Computed values

Calculations on ordered AlAs₀.₅Sb₀.₅ (space group F4̄3m, No. 216) (-1.5% (001) biaxial strain) with HSE06@PBE yield a calculated smallest direct gap of 1.131 eV. Calculations on ordered GaP₀.₈As₀.₂ (space group R3m, No. 160) with GFN1-xTB (tight binding) yield a volume of 22.8 Å³ per atom. Calculations on SrCaTa₂O₆ (space group Imm2, No. 44) with DFT (PBEsol) yield a calculated band gap of 0.00 eV. Calculations on Li₄In₃GaSe₈ (space group R3m, No. 160) (+1% (0001) biaxial strain) with DFT (PBE) yield a strain normal to the (0001) plane of -0.706 %.